Ba2La3Al2O9 in I4/mmm by r²SCAN -> formation enthalpy -3.30 eV per atom
HgOHF in P2_12_12_1, no. 19, (010) surface by band alignment in G0W0 (on r2SCAN's bands) -> G0W0 ionization potential 8.40 eV
Al19Ir8Li9 in P-31m, no. 162, (11-23) surface by r²SCAN -> γ_surf 1.44 J/m2
Ga6Sb4O15 in P6_3mc, no. 186 by r²SCAN -> net magnetic moment μ 0.00 μB per atom
NiCu4Zn in Cmmm by r²SCAN -> formation enthalpy -0.06 eV per atom
MgAs2O6 in P-31m by HSE06 -> calculated bandgap 5.47 eV
TiZr2C3 in C2/m, no. 12, (131) surface by r²SCAN -> γ_surf 1.67 J/m2
Th4Ba2LiRbCO3F12 in Cmme, no. 67, (001) surface by r2SCAN+rVV10 -> semilocal EA -2.16 eV, semilocal ionisation potential IP = E_vac − E_V 1.01 eV
ScMgB3 in R-3m by r2SCAN+rVV10 -> mass density 3.05 g/cm³, energy relative to competing phases 7 meV atom⁻¹, energy of cohesion 5.59 eV per atom, DOS(E_F) 0.27 per eV per atom
Rb5Mn2O12 in P-1, no. 2 by r²SCAN -> net magnetic moment μ 0.00 μB per atom
PbHfS3 in Pnma, (100) surface by r²SCAN -> γ_surf 0.56 J/m2
monticellite (CaMgSiO4) in Pnma by NEVPT2 -> Ni²⁺ ³A_2 → ³T_2 transition energy 0.99 eV, d–d excitation energy to the ³T_1(F) state of nickel(II) 1.70 eV, Ni²⁺ ³A_2 → ³T_1(P) transition energy 3.31 eV